Simulation summary

the Al₂As₃In (112̄0) surface [#156] (4.1 Å thick film) was studied in DFT (PBE), where its electron affinity (EA) equals 3.6 eV.
Within r²SCAN+D3(BJ)-ATM, the potassium fluorotitanate (101̄0) surface [#164] (9.9 Å thick film) is found to have an electron affinity (EA) of 2.4 eV.
The (110) surface of Cs2PdPt2Se4 [Fmmm] (5.7 Å film) was studied in DFT (r2SCAN) (remark: doubtful: the cells may differ in a second way, such as a distortion that only some of them made, so their differences needn't come from the stated change), where its electron affinity (EA) equals 3.1 eV.
the AsLiN₄NaP (100) surface [#82] (4.9 Å thick film) was studied in revPBE, where its electron affinity (EA) equals 1.6 eV.
Within r²SCAN+rVV10, the ordered CdS₀.₅Se₀.₅ (110) surface [#123] (8.3 Å thick film) is found to have an electron affinity (EA) of 5.2 eV.
A two-dimensional structure of Bi₂Se₃Te₃Y₂ [#8] (2 monolayers) was studied in PBE0@PBE (remark: doubtful), where its electron affinity (EA) equals 3.3 eV.
Within HSE06@PBE, the BiO₈Si₂Ta (100) surface [#119] (6.9 Å thick film) is found to have an electron affinity (EA) of 3.3 eV.
the Hg₃SeTe₂ (100) surface [#119] (4.5 Å thick film) was studied in DFT (PBE), where its electron affinity (EA) equals 4.0 eV.